{"formula": "BaMoO6SrZn", "sg": "F-43m", "xc": "SevenNet-0 (machine-learned potential)", "bulk modulus K [GPa]": 122}